formula & case & method & remark & result \\
\hline
gas-phase reaction Zr(MeCp)2Me(OMe) + NH3 → Zr(MeCp)2(NH2)(OMe) + CH4 & - & transition-state theory on CCSD(T)//PBE0-D3(BJ) & not checked against measurements; the barrier from the reactants' complex may be much higher & log10 of the rate per molecule in s⁻¹ under 100 Pa of the co-reactant (200 °C) -8.5; log10 of the rate per molecule in s⁻¹ under 100 Pa of the co-reactant (300 °C) -6.6; log10 of the rate per molecule in s⁻¹ under 100 Pa of the co-reactant (400 °C) -5.3 \\
gas-phase reaction TaCl5 + H2 → TaHCl4 + HCl & - & transition-state theory on ωB97M-V//PBE0-D3(BJ) & not checked against measurements & log10 of the rate per molecule in s⁻¹ under 100 Pa of the co-reactant (200 °C) -8.7; log10 of the rate per molecule in s⁻¹ under 100 Pa of the co-reactant (300 °C) -6.4; log10 of the rate per molecule in s⁻¹ under 100 Pa of the co-reactant (400 °C) -4.8 \\
the gas-phase reaction Sb(OEt)3 + NH3 → Sb(NH2)(OEt)2 + EtOH & - & transition-state theory on r2SCAN-D4//PBE0-D3(BJ) & not checked against measurements; the barrier from the reactants' complex may be much higher & log10 of the rate per molecule in s⁻¹ under 100 Pa of the co-reactant (200 °C) -5.5; log10 of the rate per molecule in s⁻¹ under 100 Pa of the co-reactant (300 °C) -4.3; log10 of the rate per molecule in s⁻¹ under 100 Pa of the co-reactant (400 °C) -3.4 \\
the gas-phase reaction In(OiPr)3 + H2O → In(OH)(OiPr)2 + iPrOH & - & transition-state theory on PBE0-D3(BJ) & not checked against measurements; the saddle lies below the separated products; the reactants first form a complex; the barrier from the reactants' complex may be much higher; at the collision or kT/h limit & log10 of the rate per molecule in s⁻¹ under 100 Pa of the co-reactant (300 °C) 6.9 \\
gas-phase reaction Ta(NtBu)(NEtMe)3 + H2 → Ta(NtBu)H(NEtMe)2 + HNEtMe & - & transition-state theory on ωB97M(2)//PBE0-D3(BJ) & not checked against measurements & log10 of the rate per molecule in s⁻¹ under 100 Pa of the co-reactant (200 °C) -7.9; log10 of the rate per molecule in s⁻¹ under 100 Pa of the co-reactant (300 °C) -5.9; log10 of the rate per molecule in s⁻¹ under 100 Pa of the co-reactant (400 °C) -4.5 \\
gas-phase reaction BMe3 + H2O → BMe2(OH) + CH4 & - & transition-state theory on PBE0-D3(BJ) & not checked against measurements; the barrier from the reactants' complex may be much higher & log10 of the rate per molecule in s⁻¹ under 100 Pa of the co-reactant (200 °C) -6.8; log10 of the rate per molecule in s⁻¹ under 100 Pa of the co-reactant (300 °C) -5.1; log10 of the rate per molecule in s⁻¹ under 100 Pa of the co-reactant (400 °C) -4.0 \\
the gas-phase reaction Mo(EtCp)(CO)2(NO) + NH3 → Mo(NH2)(CO)2(NO) + EtCpH & - & transition-state theory on ωB97M-V//PBE0-D3(BJ) & not checked against measurements; the saddle lies below the separated products; the barrier from the reactants' complex may be much higher & log10 of the rate per molecule in s⁻¹ under 100 Pa of the co-reactant (200 °C) -17.8; log10 of the rate per molecule in s⁻¹ under 100 Pa of the co-reactant (300 °C) -14.3; log10 of the rate per molecule in s⁻¹ under 100 Pa of the co-reactant (400 °C) -11.8 \\
gas-phase reaction Ru(EtCp)(dmpd) + NH3 → Ru(dmpd)(NH2) + EtCpH & dmpd: 2,4-dimethylpentadienyl & transition-state theory on ωB97M(2)//PBE0-D3(BJ) & not checked against measurements; the saddle lies below the separated products; the barrier from the reactants' complex may be much higher & log10 of the rate per molecule in s⁻¹ under 100 Pa of the co-reactant (200 °C) -20.7; log10 of the rate per molecule in s⁻¹ under 100 Pa of the co-reactant (300 °C) -16.1; log10 of the rate per molecule in s⁻¹ under 100 Pa of the co-reactant (400 °C) -13.4 \\
gas-phase reaction Ti(OEt)4 + NH3 → Ti(NH2)(OEt)3 + EtOH & - & transition-state theory on ωB97M(2)//PBE0-D3(BJ) & not checked against measurements; the saddle lies below the separated products; the barrier from the reactants' complex may be much higher & log10 of the rate per molecule in s⁻¹ under 100 Pa of the co-reactant (200 °C) -4.3; log10 of the rate per molecule in s⁻¹ under 100 Pa of the co-reactant (300 °C) -3.1; log10 of the rate per molecule in s⁻¹ under 100 Pa of the co-reactant (400 °C) -2.3 \\
gas-phase reaction Ge2H6 + H2O → GeH2(GeH3)(OH) + H2 & - & transition-state theory on ωB97M(2)//PBE0-D3(BJ) & not checked against measurements; the barrier from the reactants' complex may be much higher & log10 of the rate per molecule in s⁻¹ under 100 Pa of the co-reactant (200 °C) -19.2; log10 of the rate per molecule in s⁻¹ under 100 Pa of the co-reactant (300 °C) -15.2; log10 of the rate per molecule in s⁻¹ under 100 Pa of the co-reactant (400 °C) -12.4 \\
gas-phase reaction SiH4 + NH3 → SiH3(NH2) + H2 & - & transition-state theory on ωB97M-V//PBE0-D3(BJ) & not checked against measurements; the barrier from the reactants' complex may be much higher & log10 of the rate per molecule in s⁻¹ under 100 Pa of the co-reactant (200 °C) -15.5; log10 of the rate per molecule in s⁻¹ under 100 Pa of the co-reactant (300 °C) -12.1; log10 of the rate per molecule in s⁻¹ under 100 Pa of the co-reactant (400 °C) -9.7 \\
gas-phase reaction TaEt5 + NH3 → TaEt4(NH2) + C2H6 & - & transition-state theory on CCSD(T)//PBE0-D3(BJ) & not checked against measurements; the barrier from the reactants' complex may be much higher & log10 of the rate per molecule in s⁻¹ under 100 Pa of the co-reactant (200 °C) -2.3; log10 of the rate per molecule in s⁻¹ under 100 Pa of the co-reactant (300 °C) -1.5; log10 of the rate per molecule in s⁻¹ under 100 Pa of the co-reactant (400 °C) -0.9 \\
gas-phase reaction As(OEt)3 + NH3 → As(NH2)(OEt)2 + EtOH & - & transition-state theory on PBE0-D3(BJ) & not checked against measurements; the barrier from the reactants' complex may be much higher & log10 of the rate per molecule in s⁻¹ under 100 Pa of the co-reactant (200 °C) -7.1; log10 of the rate per molecule in s⁻¹ under 100 Pa of the co-reactant (300 °C) -5.5; log10 of the rate per molecule in s⁻¹ under 100 Pa of the co-reactant (400 °C) -4.4 \\
the gas-phase reaction IrBr3 + NH3 → IrBr2(NH2) + HBr & - & transition-state theory on ωB97M(2)//PBE0-D3(BJ) & not checked against measurements; a ground state's spin is unsure; the products need a change of spin; the barrier from the reactants' complex may be much higher & log10 of the rate per molecule in s⁻¹ under 100 Pa of the co-reactant (200 °C) 0.0; log10 of the rate per molecule in s⁻¹ under 100 Pa of the co-reactant (300 °C) 0.5; log10 of the rate per molecule in s⁻¹ under 100 Pa of the co-reactant (400 °C) 0.9 \\
gas-phase reaction GaMe2(OiPr) + H2O → GaMe2(OH) + iPrOH & - & transition-state theory on PBE0-D3(BJ) & not checked against measurements; the saddle lies below the separated products; the reactants first form a complex; the barrier from the reactants' complex may be much higher & log10 of the rate per molecule in s⁻¹ under 100 Pa of the co-reactant (200 °C) 6.2; log10 of the rate per molecule in s⁻¹ under 100 Pa of the co-reactant (300 °C) 5.5; log10 of the rate per molecule in s⁻¹ under 100 Pa of the co-reactant (400 °C) 5.0 \\
gas-phase reaction MoCl4 + H2 → MoHCl3 + HCl & - & transition-state theory on r2SCAN-D4//PBE0-D3(BJ) & not checked against measurements; oxidative addition wasn't searched & log10 of the rate per molecule in s⁻¹ under 100 Pa of the co-reactant (200 °C) -8.7; log10 of the rate per molecule in s⁻¹ under 100 Pa of the co-reactant (300 °C) -6.3; log10 of the rate per molecule in s⁻¹ under 100 Pa of the co-reactant (400 °C) -4.6 \\